Simulation summary

amorphous phase of In-Ga-Zn-O with 3:1:1 cation stoichiometry, O atom (neighbours In at 2.04 Å (which has 5 O), In at 2.08 Å (5 O), In at 2.11 Å (5 O); 2.85 Å from the defect) at an O vacancy with one H 3.6 Å away (charge -1; as H on metal; the missing O was bonded to 2 In and 1 Zn; the metals nearest to the vacant site are In at 1.6 Å, In at 2.1 Å, In at 2.2 Å, Zn at 2.6 Å and Zn at 3.1 Å)
functional: LAK ΔSCF on r2SCAN geometries
remark: not checked against measurements; a learned potential made the glass; it may ionize in a larger cell; metals trap two of the electrons, and in HSE06 such forms are almost never as stable as charge +1; without the cell's charged background, about 0.2 eV higher per unit of positive charge
core-level O 1s binding-energy shift (relative to its element's mean in the defect-free film): -0.24 eV

unstrained Si0.25Ge0.75(001) with an overlayer of SiO2, O atom (bonded to 2 Si at 1.61 to 1.68 Å with an angle of 119°; 3.1 Å from the defect's centre; 0.4 Å into the amorphous SiO2 from the interface) at a Ge dangling bond (backed by two Si and one Ge) (charge -1; 0.9 Å into the Si0.25Ge0.75 from the interface) in a stack
functional: PBEsol ΔSCF on HSE06 geometries
remark: atoms' shifts narrowly missed their lab check; one small model of the interface; the alloy is an ordered stand-in
core-level O 1s binding-energy shift (relative to the mean line inside the amorphous SiO2 without the defect): -1.78 eV
initial-state part of the O 1s shift (relative to the mean line inside the amorphous SiO2 without the defect): -0.57 eV
final-state (screening) part of the O 1s shift (relative to the mean line inside the amorphous SiO2 without the defect): -1.21 eV

SiO2 film on (1-100)-oriented 4H-SiC, O atom (bonded to 2 Si at 1.65 Å with an angle of 116°; bonded to the added Si; 1.6 Å into the amorphous SiO2 from the interface) at Si on C's site (charge 0; 0.2 Å into the amorphous SiO2 from the interface) in a stack
functional: PBEsol ΔSCF on HSE06 geometries
remark: atoms' shifts narrowly missed their lab check; one small model of the interface
core-level O 1s binding-energy shift (relative to the same atom without the defect): -0.35 eV
initial-state part of the O 1s shift (relative to the same atom without the defect): -0.42 eV
final-state (screening) part of the O 1s shift (relative to the same atom without the defect): 0.07 eV

a-ZrO2 on a-Al2O3, O atom (bonded to 2 Al at 1.74 Å and 1 Zr at 2.50 Å; 1.7 Å from the defect's centre; 1.8 Å into the amorphous Al2O3 from the interface) at an O vacancy (charge +2; 3.0 Å into the amorphous Al2O3 from the interface) in a stack
functional: HSE06 ΔSCF
remark: atoms' shifts narrowly missed their lab check; one small model of the interface; includes a wider rearrangement of the stack
core-level O 1s binding-energy shift (relative to the same atom without the defect): 0.39 eV

hydroxylated α-Al2O3(0001) surface with 5.1 terminal and 5.1 bridging OH groups per nm², O atom (bonded to C, and to Al of the surface) of intact adsorbed acetic acid, θ = 0.73 nm⁻²
functional: HSE06 ΔSCF on r2SCAN+rVV10 geometries
remark: not checked against measurements; a bond of the surface opens
core-level O 1s binding-energy shift (relative to O bonded to C in gaseous AcOH): 1.18 eV

amorphous InGaZnO4 with 6.9 OH per nm², O atom (in a molecule with no bond to the surface; bonded to C; one of 6 alike) of intact adsorbed Mo(CO)6, coverage 0.86 per nm²
functional: HSE06 ΔSCF on r2SCAN+rVV10 geometries
remark: not checked against measurements; one small patch, and a learned potential made the glass; the surface is metastable, as it has a lower form
core-level O 1s binding-energy shift (relative to O bonded to C in gaseous hexacarbonylmolybdenum): -1.05 eV

amorphous In-Ga-Zn oxide (In:Ga:Zn = 1:1:2), O atom (neighbours Zn at 1.91 Å (which has 4 O), Zn at 2.02 Å (4 O), Zn at 2.03 Å (4 O), In at 2.19 Å (5 O)), defect-free, quenched sample 8
functional: HSE06 ΔSCF on r2SCAN geometries
remark: not checked against measurements; a learned potential made the glass
core-level O 1s binding-energy shift (relative to its element's mean in the defect-free film): 0.50 eV

amorphous phase of In-Ga-Zn-O with 1:4:1 cation stoichiometry, O atom (of a hydroxyl; neighbours Zn at 1.96 Å (which has 4 O), Ga at 2.12 Å (5 O), In at 2.52 Å (6 O); H at 0.961 Å; 0.96 Å from the defect) at interstitial H (charge -1; as a hydroxyl; nearest metals Ga at 2.4 Å, Zn at 2.4 Å, Ga at 2.5 Å, Ga at 2.5 Å and In at 2.8 Å)
functional: LAK ΔSCF on r2SCAN geometries
remark: a learned potential made the glass; metals trap two of the electrons, and in HSE06 such forms are almost never as stable as charge +1; without the cell's charged background, about 0.2 eV higher per unit of positive charge
core-level O 1s binding-energy shift (relative to its element's mean in the defect-free film): 0.50 eV

Ga-Zn-O in the amorphous phase (Ga:Zn at. ratio 1:1), O atom (neighbours Ga at 1.81 Å (which has 4 O), Ga at 1.82 Å (4 O), Zn at 2.10 Å (4 O); 2.58 Å from the defect) at interstitial H (charge -1; as H on metal; nearest metals Zn at 1.7 Å, Zn at 1.7 Å, Ga at 3.1 Å, Ga at 3.2 Å and Ga at 3.4 Å)
functional: r2SCAN ΔSCF
remark: not checked against measurements; a learned potential made the glass; usually not the lowest form at this charge; without the cell's charged background, about 0.2 eV higher per unit of positive charge
core-level O 1s binding-energy shift (relative to its element's mean in the defect-free film): -0.28 eV

In2O3 (amorphous), O atom (of a hydroxyl; neighbours In at 2.10 Å (which has 6 O), In at 2.27 Å (6 O), In at 2.48 Å (7 O); H at 0.973 Å; 0.97 Å from the defect) at interstitial H (charge +1; as a hydroxyl; nearest metals In at 2.4 Å, In at 2.4 Å, In at 2.5 Å, In at 2.7 Å and In at 3.5 Å)
functional: HSE06 ΔSCF on r2SCAN geometries
remark: a learned potential made the glass; the structure isn't a minimum in HSE06; without the cell's charged background, about 0.2 eV higher per unit of positive charge
core-level O 1s binding-energy shift (relative to its element's mean in the defect-free film): 1.89 eV

In-Zn-O in the amorphous phase (In:Zn at. ratio 5:1), O atom (neighbours In at 2.17 Å (which has 6 O), In at 2.18 Å (4 O), In at 2.21 Å (6 O), In at 2.25 Å (5 O); 2.41 Å from the defect) at an O vacancy (charge 0; the missing O was bonded to 4 In; nearest metals In at 1.9 Å, In at 1.9 Å, In at 2.3 Å, In at 2.4 Å and In at 3.8 Å)
functional: r2SCAN ΔSCF
remark: not checked against measurements; a learned potential made the glass; it may ionize in a larger cell
core-level O 1s binding-energy shift (relative to its element's mean in the defect-free film): 0.38 eV

amorphous phase of In-Ga-Zn-O with 2:1:2 cation stoichiometry, O atom (neighbours In at 2.06 Å (which has 4 O), In at 2.10 Å (6 O), In at 2.23 Å (5 O); 2.81 Å from the defect) at interstitial H (charge -1; as H on metal; nearest metals Zn at 1.6 Å, In at 1.9 Å, Ga at 3.4 Å, Zn at 3.5 Å and Zn at 3.5 Å)
functional: LAK ΔSCF on r2SCAN geometries
remark: not checked against measurements; a learned potential made the glass; usually not the lowest form at this charge; without the cell's charged background, about 0.2 eV higher per unit of positive charge
core-level O 1s binding-energy shift (relative to its element's mean in the defect-free film): -0.82 eV

In-Ga-O in the amorphous phase (In:Ga at. ratio 2:1), O atom (neighbours In at 2.06 Å (which has 6 O), In at 2.09 Å (5 O), In at 2.12 Å (6 O), In at 2.36 Å (6 O)), pristine, quenched model 4
functional: HSE06 ΔSCF on r2SCAN geometries
remark: not checked against measurements; a learned potential made the glass
core-level O 1s binding-energy shift (relative to its element's mean in the defect-free film): -0.07 eV

a-Al2O3 on a-InGa3Zn2O8, O atom (bonded to 1 Al at 1.76 Å, 1 Zn at 2.00 Å and 1 In at 2.11 Å; 2.4 Å from the defect's centre; 1.8 Å into the amorphous InGa3Zn2O8 from the interface) at N on O's site with added H (charge +4; spin moment 2 μB; 0.4 Å into the amorphous InGa3Zn2O8 from the interface) in a stack
functional: HSE06 ΔSCF
remark: atoms' shifts narrowly missed their lab check; one small model of the interface; the mean of any spin-split line; includes a wider rearrangement of the stack; an unsure alignment
core-level O 1s binding-energy shift (relative to the same atom without the defect): 0.74 eV

SiO2 on Si(001), O atom (bonded to 2 Si at 1.60 to 1.73 Å with an angle of 137°; 3.7 Å from the defect's centre; 0.2 Å into the amorphous SiO2 from the interface) at a regular Si-Si bond with added H (charge -1; 0.3 Å into the amorphous SiO2 from the interface) in a stack
functional: HSE06 ΔSCF
remark: atoms' shifts narrowly missed their lab check; one small model of the interface; the passivant doesn't stay bonded at the defect
core-level O 1s binding-energy shift (relative to the same atom without the defect): -1.27 eV

amorphous Al2O3 film on a β-Ga2O3(-201) substrate, O atom (bonded to 3 Ga at 1.86 to 1.96 Å; 3.0 Å from the defect's centre; 3.1 Å into the β-Ga2O3 from the interface) at an O vacancy (charge 0; 3.1 Å into the β-Ga2O3 from the interface) in a stack
functional: r2SCAN ΔSCF on HSE06 geometries
remark: atoms' shifts narrowly missed their lab check; one small model of the interface; the glass has partly ordered
core-level O 1s binding-energy shift (relative to the same atom without the defect): -0.03 eV

Ga-Zn-O in the amorphous phase (Ga:Zn at. ratio 5:1), O atom (of a hydroxyl; neighbours Ga at 1.92 Å (which has 5 O), Ga at 2.17 Å (5 O); H at 0.970 Å; 0.97 Å from the defect) at interstitial H (charge -1; as a hydroxyl; nearest metals Ga at 2.3 Å, Ga at 2.3 Å, Zn at 3.0 Å, Ga at 3.0 Å and Ga at 3.1 Å)
functional: r2SCAN ΔSCF
remark: a learned potential made the glass; the structure isn't a minimum in HSE06; metals trap two of the electrons; without the cell's charged background, about 0.2 eV higher per unit of positive charge
core-level O 1s binding-energy shift (relative to its element's mean in the defect-free film): -0.12 eV

antiferrodistortive strontium titanium oxide, Cr at the Ti position (Cr_Ti), charge +2, atom: O with 1 Cr at 1.71 Å, 1 Ti at 2.21 Å and 4 Sr at 2.78 to 2.84 Å, 1.7 Å from the defect
functional: PBEsol ΔSCF on r2SCAN geometries
remark: such values missed their lab check; metastable, as the same atoms form a lower defect; less sure, as charge may have moved towards the hole
core-level O 1s binding-energy shift (relative to the same site in the perfect crystal): 0.85 eV
core-level O 1s binding-energy shift (relative to the mean over O's sites in the perfect crystal): 0.86 eV

a-HfO2 on a-SiO2, O atom (bonded to 1 Si at 1.59 Å and 1 Hf at 2.02 Å with an angle of 160°; 5.0 Å from the defect's centre; 0.2 Å into the amorphous SiO2 from the interface) at interstitial O (charge -2; 1.4 Å into the amorphous SiO2 from the interface) in a stack
functional: HSE06 ΔSCF
remark: atoms' shifts narrowly missed their lab check; one small model of the interface; includes a wider rearrangement of the stack; a lower structure may be missing; includes this model's interface dipole
core-level O 1s binding-energy shift (relative to the mean line inside the amorphous HfO2 without the defect): -0.08 eV

amorphous phase of In-Ga-Zn-O with 2:1:3 cation stoichiometry, O atom (of a hydroxyl; neighbours Zn at 2.06 Å (which has 4 O), In at 2.28 Å (5 O), In at 2.38 Å (5 O); H at 0.981 Å; 0.98 Å from the defect) at interstitial H (charge +1; as a hydroxyl; nearest metals Zn at 2.4 Å, In at 2.7 Å, In at 2.7 Å, Zn at 2.9 Å and Zn at 3.0 Å)
functional: LAK ΔSCF on r2SCAN geometries
remark: a learned potential made the glass; without the cell's charged background, about 0.2 eV higher per unit of positive charge
core-level O 1s binding-energy shift (relative to its element's mean in the defect-free film): 1.63 eV

bare monoclinic HfO2(-111), O atom (in C12H10Co2O6; bonded to C, and to Hf of the surface; O-C 1.17 Å, O-surface Hf 2.55 Å; one of 2 alike) of reacted dicobalt hexacarbonyl tert-butylacetylene (rearranged), coverage 0.76 per nm²
functional: r2SCAN ΔSCF on r2SCAN+rVV10 geometries
remark: not checked against measurements; other products may be lower; less sure, as electrons probably drifted into a level that the hole pulls down
core-level O 1s binding-energy shift (relative to O bonded to C in gaseous CCTBA): -0.61 eV
final-state (screening) part of the O 1s shift (relative to O bonded to C in gaseous CCTBA): -1.27 eV

gallium(III) phosphide, H–O complex (H_i–O_P), charge +2, atom: O with 1 H at 0.98 Å and 2 Ga at 2.06 Å, part of the defect
functional: r2SCAN ΔSCF
remark: such values missed their lab check; one k-point can split like atoms by about 0.3 eV
core-level O 1s binding-energy shift (relative to O on P's site at charge +1): 1.68 eV
initial-state part of the O 1s shift (relative to O on P's site at charge +1): 0.80 eV
final-state (screening) part of the O 1s shift (relative to O on P's site at charge +1): 0.88 eV

a-HfO2 on a-InGaZnO4, O atom (bonded to 1 H at 0.98 Å and 2 Ga at 1.86 to 1.90 Å; bonded to the added H; 4.2 Å into the amorphous InGaZnO4 from the interface) at a Ga vacancy with added 2 H (charge +2; spin moment 1 μB; 2.3 Å into the amorphous InGaZnO4 from the interface) in a stack
functional: HSE06 ΔSCF
remark: atoms' shifts narrowly missed their lab check; one small model of the interface; the mean of any spin-split line; includes a wider rearrangement of the stack; atoms move off their sites
core-level O 1s binding-energy shift (relative to the same atom without the defect): 1.67 eV

amorphous phase of In-Ga-Zn-O with 1:3:2 cation stoichiometry, O atom (neighbours Ga at 1.80 Å (which has 4 O), Ga at 1.86 Å (4 O), Zn at 2.05 Å (5 O); 3.01 Å from the defect) at an O vacancy (charge 0; the missing O was bonded to 1 In and 2 Ga; nearest metals Ga at 1.8 Å, In at 1.8 Å, Ga at 2.8 Å, Ga at 3.3 Å and Zn at 3.3 Å)
functional: r2SCAN ΔSCF
remark: not checked against measurements; a learned potential made the glass
core-level O 1s binding-energy shift (relative to its element's mean in the defect-free film): -0.82 eV